Calculated properties

* nickel-containing Σ = 7 (321)[-111] symmetrical tilt boundary in face-centred cubic Cu, 1.05 solute atoms per nm²: RPBE (remark: the same calculation in r2SCAN missed its lab check; the solute's site lies off the boundary plane) segregation energy at the most favorable segregation site, referenced to the lowest-energy bulk Cu site (negative means segregation is favorable) 0.01 eV